CsCdAsO4 (space group No. 9)
functional: DFT-r2SCAN
heat of formation: -1.61 eV atom⁻¹